Simulation summary

When tungsten impurity atoms dissolved in IrO2 (iridium oxide) in P42/mnm (rich limits from the elemental reference phases or the onset of spontaneous vacancy formation, neglecting secondary compound phases) is calculated with optB86b-vdW on r²SCAN geometries (remark: not checked against measurements), the activation energy for interstitial diffusion at equilibrium under Ir-rich conditions, referenced to the most stable site is 6.83 eV and the activation energy for interstitial diffusion at equilibrium under O-rich conditions, referenced to the most stable site is 9.66 eV.
When the deformation-type intrinsic stacking fault (I2) on (0001) in InP (indium phosphide) in P63mc is calculated with PBEsol on r²SCAN geometries, the fault energy per unit area is -21.9 mJ/m².
We ran BEEF-vdW on rescaled rev-vdW-DF2 geometries on Ru in place of one Ti atom in the top plane of the Si/Ti-terminated C54-TiSi2(131) surface (axes a < b < c) (remark: the same calculation in rev-vdW-DF2 missed its lab check on pure metals) and found that its reaction energy ΔE for host + Ru(s) → Ru-substituted host + Ti(s) is -0.52 eV and its segregation energy E_seg with respect to the same type of site at a depth of 4.6 Å (negative if this site is favoured) is -0.75 eV.
We ran PBE0-D3(BJ)//ωB97X-D3(BJ) on the dissociative attachment process e + RuO3F2 → F + RuO3F⁻ in the gas phase (remark: not checked against measurements) and found that its minimum energy thermochemically required for the reaction at 0 K is -1.84 eV.
We ran r²SCAN on HSE06 geometries on the point defect V_Y in bixbyite yttria (charge +2, spin 3/2, on the Y site with 6 O at a mean 2.28 Å, about C2 symmetry, nucleus: O with 1 O at 1.32 Å and 2 Y at 2.57 to 2.62 Å, 3.67 Å from the atom with the most spin, mean of 2 alike) (remark: the state is in doubt; the ground state is unsure) and found that its spin density integrated over the atom's Voronoi cell is 0.468 electrons.
We ran transition-state theory on HSE06-D3(BJ)//r²SCAN+rVV10 on the reaction H* + H* → H2(g) (recombinative desorption) at two neighbouring rebonded atoms at a step's foot (Si-H and Si-H) on H-passivated Si(001)-(2×1) with rebonded SB step edges (4.73 nm² slab cell) (remark: r2SCAN+rVV10 missed its lab check on barriers) and found that its log k (base 10, s⁻¹), 400 °C is -2.9, its log k (base 10, s⁻¹), 600 °C is 1.0, its log k (base 10, s⁻¹), 800 °C is 3.5 and its log k (base 10, s⁻¹), 1000 °C is 5.2.
When W (tungsten) in Im-3m is calculated with r²SCAN+rVV10, the E_coh is 8.35 eV atom⁻¹. When W (Im-3m) is measured, the cohesive energy is 203 kcal/mol (298 K).
We ran harmonic transition-state theory on optB88-vdW//rev-vdW-DF2 on the reaction SiH4* → SiH3* + H* on Mo(110) precovered with 2.9 (CH3)3CN per nm² (1.75 nm² cell) (remark: the same calculation in rev-vdW-DF2 missed its lab check on clean surfaces' barriers) and found that its log10(reaction probability per collision from the gas) at 300 °C, site blocking by the layer ignored is 0.0.
We ran ωB97M-V//ωB97X-D3(BJ) on gaseous CoI(CO)3 (name: tricarbonyliodocobalt) (remark: a ground state's spin is unsure) and found that its ground state multiplicity M is 3.
We ran optB88-vdW//r²SCAN+rVV10 on the reaction MoCl5 → MoCl4* + Cl* at a full inhibitor layer of (dimethylamino)trimethylsilane (bound by SiMe3(NMe2) → SiC5H14N* + ½ H2; 2.0 per nm²) on clean Co(0001) (lateral cell area: 1.47 nm²) (remark: not checked against measurements; the inhibitors move aside, over an unknown barrier) and found that its reaction energy with the products still adsorbed, referenced to the separated reactants is -3.85 eV.
When the reaction O-[C5H13O2Si]* + MoF6 → O-MoF5* + [C5H13O2Si]F at a full inhibitor layer of trimethoxy(propyl)silane (bound by Si(nPr)(OMe)3 + H* → SiC5H13O2* + CH4O; 2.8 per nm²) on a-SiO2 (4.1 OH/nm²) (lateral cell area: 1.45 nm²) is calculated with r²SCAN+rVV10 (remark: not checked against measurements; an unconfirmed saddle; one patch of a glass that a learned potential made; the slab has a lower form), the ETS − E(separated reactants) is 0.95 eV and the activation barrier from the adsorbed state is 1.27 eV.
When the gas-phase ion-pair formation e⁻ + SnHMe → SnMe⁺ + H⁻ + e⁻ is calculated with CCSD(T)//ωB97X-D3(BJ) (remark: not checked against measurements), the minimum energy thermochemically required for the reaction at 0 K is 8.65 eV.
We ran ωB97M(2)//PBE0-D3(BJ) on the gas-phase reaction SiI3N(C(CH3)(NCH3))(CH3) → SiI3NHCH3 + CH3NCCH2 (remark: not checked against measurements) and found that its reaction enthalpy at 298 K is 166.3 kJ/mol.
When gaseous B(SiH3)3 (name: tris(silyl)borane) is calculated with r²SCAN-D4//ωB97X-D3(BJ) (remark: not checked against measurements), the vertical ionization energy is 9.55 eV, the ionization energy (adiabatic, cation rearranged) is 8.47 eV, the vertical first electron affinity is 1.76 eV, the EA_adiab is 2.16 eV and the vertical detachment energy (VDE) of the anion is 2.46 eV.
When an m-ZrO2 (110) slab in vacuum (P21/c, 8 cation layers) (surface loading of 2 H2O for every 39 Å² of each face) is calculated with one-shot HSE06 on r²SCAN+rVV10 orbitals and geometries (remark: this method missed its lab check; sensitive to the arrangement of H; the k-mesh can miss a band edge), the ionisation energy I from bulk Ev (mean of top and bottom faces) is 6.58 eV.
When S at the Cu(111)/Al-terminated wurtzite AlN(0001) coincidence interface (solute coverage 1 atom per 0.72 nm², 13:9 coincidence cell, 13.9° rotation, AlN strained -2.2% and -2.2%) is calculated with RPBE (remark: not checked against measurements; an idealized interface, with no sites tried inside the AlN), the solute binding energy at the most stable site relative to a substitutional site in bulk Cu, negative if bound is -1.21 eV.
When an isolated pair of neutral Y and Te atoms (lowest electronic state found, head-on collision, by centre-of-mass energy) is calculated with scalar-relativistic ωB97M-V (remark: not checked against measurements), the minimum interatomic separation R_min in a collision at 1000 eV is 0.702 Å and the minimum interatomic separation R_min in a collision at 3000 eV is 0.4956 Å.
We ran r²SCAN+rVV10 on the Ru_Mo-V_S defect pair in a free-standing 2H-MoS2 monolayer (remark: a lower bound, as the guest's own compounds aren't counted; not checked against measurements) and found that its formation enthalpy of the neutral defect, ΔHf(q = 0), Mo-rich, Ru chemical potential set by hcp Ru is 2.96 eV and its formation enthalpy of the neutral defect, ΔHf(q = 0), S-rich, Ru chemical potential set by hcp Ru is 1.57 eV.
When the point defect N_B in BN (boron nitride) in F-43m (charge state 0) is calculated with DFT-r2SCAN (remark: such values missed their lab check), the initial-state chemical shift of the nitrogen 1s binding energy for one atom 0.0 Å from the centre of the defect, referenced to the perfect lattice is 2.61 eV, the initial-state contribution to the N 1s XPS binding-energy shift from the pristine crystal, averaged over 3 atoms 1.4 Å from the defect centre is 2.00 eV, the initial-state chemical shift of the nitrogen 1s binding energy for one atom 2.3 Å from the centre of the defect, referenced to the perfect lattice is -2.81 eV and the initial-state contribution to the N 1s XPS binding-energy shift from the pristine crystal, averaged over 2 atoms 2.6 Å from the defect centre is 0.10 eV.
When the oxidative attack of aqueous HO2⁻ on the Ge–Si bond of the GeH(SiH3)2–SiH3 cluster model of SiGe (3 extra explicit H2O, [etchant] = 1 M, multistep oxidation, not the lowest path found) is calculated with LC-ωPBE-D3(BJ)/SMD//B3LYP-D4 (remark: this method missed its lab check; ωB97M-V's barriers for Ge and SiGe are far above those from measured etch rates), the effective activation Gibbs energy at 25 °C (maximum rise above the lowest preceding minimum, reactants included) is 79.0 kJ/mol.
We ran CCSD(T)//ωB97X-D3(BJ) on the dissociative attachment process e + SnCl3I → I + SnCl3⁻ in the gas phase (remark: not checked against measurements) and found that its minimum energy thermochemically required for the reaction at 0 K is -1.70 eV.
When the point defect Cu_i in MgO (magnesium oxide) is calculated with DD-RSH-CAM (remark: a lower state may be missing; a further charge may be stable; this method missed its lab check), the maximum stable charge state is 2 e and the lowest stable defect charge state is -1 e.
We ran r²SCAN (VASP) on B_Si at the (4,1) SF on (0001) in SiC (silicon carbide) in P63mc (4H polytype, Zhdanov symbol read towards the Si-terminated face, charge state q = -1) (remark: not checked against measurements; uncertain by about 0.005 eV from the potential step across the fault) and found that its segregation energy (on the site nearest the fault plane, negative if bound, from the bulk's hexagonal site, from the side of the polar fault on which the guest's energy is lower) is -0.014 eV and its segregation energy (on the lowest site near the fault, negative if bound, from the bulk's hexagonal site, from the side of the polar fault on which the guest's energy is lower) is -0.054 eV.
We ran LAK on r²SCAN geometries on an O atom (bonded to 2 In and 1 Ga; 3.20 Å from the defect) at an O vacancy (charge +2; the missing O was bonded to 1 Ga and 2 Zn; nearest metals Zn at 1.9 Å, Zn at 2.0 Å, Ga at 2.2 Å, Zn at 3.3 Å and Ga at 3.5 Å) in amorphous InGaZnO4 of low density (5.24 g/cm³) (remark: such values missed their lab check; a learned potential made the glass) and found that its oxygen-17 quadrupolar coupling C_Q is 4.64 MHz.
We ran DFT-HSE06 on Ta3PbS6 in P63/mcm (r2SCAN-optimized geometry) and found that its mean Fermi velocity vF is 4.84 ×10⁵ m/s.
When a Si dangling bond (backed by three N) near the interface of Si3N4 on the polar faces of Al0.25Ga0.75N (1.0 Å into the amorphous Si3N4 from interface 2, the N face, (000-1), of Al0.25Ga0.75N against Si3N4, total charge +1, reaction: Si-H + H on an anion → bare Si + H2) is calculated with HSE06 + transition-state theory with a kT/h prefactor (remark: one path at one site in one model; the bonds that change differ from those named; not checked against measurements), the log10 kf (kf in s⁻¹, ZPE-corrected) at 125 °C is -9.1 and the log10 kf (kf in s⁻¹, ZPE-corrected) at 400 °C is 0.1.
We ran r²SCAN+rVV10 on one Ti atom on free-standing monolayer 1H-WS2 with two S vacancies, one in each face and as close as they can be (where it lands) and found that its QB(Ti) is 1.15 e, its m_Hirshfeld(Ti) is 0.00 μB, its net spin moment is 0 μB and its d_min(Ti–W) is 2.58 Å.
When an In atom (bonded to 5 O; to 6 O without the defect; 2.56 Å from the defect) at an O vacancy holding one H (charge +1; as H on metal; the missing O was bonded to 3 In and 1 Zn; nearest metals Zn at 1.9 Å, In at 2.2 Å, In at 2.6 Å, In at 2.7 Å and Zn at 2.7 Å) in In-Zn-O in the amorphous phase (In:Zn at. ratio 1:1) is calculated with LAK on r²SCAN geometries (remark: such values missed their lab check, which had only other elements; a learned potential made the glass; the sign means little, as η is near 1), the ¹¹⁵In quadrupolar coupling constant C_Q is -157 MHz.
We ran ωB97M-V/C-PCM//B3LYP-D4 with no outer waters on the complexation reaction [WO2(H3SiO4)(OH)(H2O)2] + H4SiO4 ⇌ [WO2(H3SiO4)2(H2O)2] + H2O in aqueous medium (ligand, in any protonation state: silicate) (remark: not checked against measurements, and ωB97M-V/SMD's mean absolute error on binding constants is 8.1 log units) and found that its log Keq at 25 °C is 2.6.
When B on Si's site next to O on N's site in β-Si3N4 in P63/m (charge 0, Cs symmetry, local vibrational mode: the only one, mainly a stretch of N-B) is calculated with DFT-r2SCAN (remark: may lie within the host's longitudinal optical band), the KE(defect B)/KE(mode) is 0.46, the normalized kinetic energy distribution (KED) weight in the mode for a neighboring N atom 1.47 Å away from the defect's B is 0.24, the mode kinetic energy fraction on N at 1.51 Å from the defect B atom (higher value of 2 such neighbors) is 0.03, the mode kinetic energy fraction on N at 1.51 Å from the defect B atom (lower value of 2 such neighbors) is 0.03 and the angle between the c axis and the displacement of the defect B atom is 88 °.
We ran PBE0-D3(BJ)/SMD//B3LYP-D4 on the aqueous reaction H13FSi9 (SMILES F[Si]12[SiH2][SiH]3[SiH2][SiH]([SiH2][SiH]1[SiH2]3)[SiH2]2) + H2O2 → H13FOSi9 (SMILES F[Si]12O[SiH2][SiH]3[SiH2][SiH]([SiH2][SiH]1[SiH2]3)[SiH2]2) + H2O (undissociated species, c = 1 mol/L, pure H2O as implicit solvent only) (remark: checked against only a few measurements) and found that its Gibbs free energy change for the reaction at 25 °C is -482.0 kJ/mol.
We ran r²SCAN on r²SCAN+rVV10 geometries on an m-HfO2 (-111) slab in vacuum (P21/c, 6 cation layers) (bare, doped with 1 Y for Hf and 1 interstitial H per 44 Å² cell, dopants in the middle layers) (remark: not checked against measurements) and found that its solution energy (taking up bixbyite Y2O3 and H2O and giving off monoclinic HfO2) is 0.218 eV per Y and its unsigned change in vacuum-level step relative to the undoped film is 0.13 eV.